Simulation summary

one H2 molecule on free-standing monolayer h-BN with a 16-atom hole (four rings, fused as in pyrene) whose 10 rim atoms each carry one H, the relaxed defect's two sides differ, and one is called the upper by RPBE-D3(0) on r²SCAN+rVV10 geometries (remark: r2SCAN+rVV10 missed its lab check on the few such cases measured) -> physisorption adsorption energy at the upper-surface minimum, negative if favorable -0.107 eV